Q: What does r2SCAN meta-GGA give for C impurity in strained Si(001) under Sb (ε = −4%, Δμ_Sb = −0.02 eV)?
A: The surface energy is 0.375 J/m², the clearing potential is -0.940 eV, the distance to a phase boundary is 0.92 eV and the segregation energy is 0.316 eV.